Simulation summary

When La3AuGa2 in P4/mmm is calculated with hybrid DFT (HSE06), the min. optical phonon freq. at Γ (imag. as negative) is 40.59 cm⁻¹.